Simulation summary

compound & space group & system & theory & remark & result \\
\hline
MgY2Au & P4/mmm & (110) surface, 12.9 Å film & PBEsol & - & workfunction 3.59 eV \\
Ag9Cu & Pmmm & - & PBEsol & - & softest optical mode frequency at q = 0 (negative if unstable) 27.72 cm-1 \\
tetragonal intermetallic Sc$_2$ZrGa$_9$ & P4/mmm, no. 123 & B$_\text{i}^{0}$ defect, 48 atoms per supercell & LDA & - & density of states N(E) averaged over approximately E$_F$ ± 0.4 eV 0.362 states/eV per atom \\
chalcopyrite AgS$_2$Tl & - & - & r2SCAN & - & heat of formation -0.23 eV/atom \\
ZrFeSb & P63mc & (11-20) surface, 8.6 Å film & r2SCAN & doubtful & surface formation energy 1.34 J/m^2 \\
MgHg2SeTe2 & Cm & (010) surface, 4.5 Å film & MS0 & doubtful: it includes the strain energy of another functional's geometry & surface formation energy 0.17 J/m^2 \\
Sr2CoMoO6 & I4/m & - & MS-PBEl & - & density of states N(E) averaged over approximately E$_F$ ± 0.4 eV 0.118 states/eV per atom; spin polarization around the Fermi energy 78.09 %; largest single-site spin moment (m$_{max}$) 0.958 μB \\
Cd6Zn6S9Te2Se & P31m & - & PBEsol & - & volume per atom 23.6 Å³/atom \\
rhombohedral ScSe$_3$Si & R$\bar{3}$, no. 148 & sheet, 1 monolayer & LDA & - & CBM effective mass 0.66 m0 \\
ScZr2Co & Pnma & (001) surface, 8.5 Å film & r2SCAN & - & surface formation energy 1.77 J/m^2 \\
AlAsO4 & P21 & (100) surface, 13.3 Å film & r2SCAN & doubtful: a missing or small moment may come from starting with too little spin, or none & calculated band gap 0.00 eV \\
MnCu3Al4 & P4/mmm & neutral Cu vacancy (8-fold site), 32-atom cell & PBEsol & - & density of states N(E) averaged over approximately E$_F$ ± 0.4 eV 0.441 states/eV per atom; spin polarization around the Fermi energy -36.75 %; total magnetic moment per cell 5.106 μB; largest single-site spin moment (m$_{max}$) 1.452 μB \\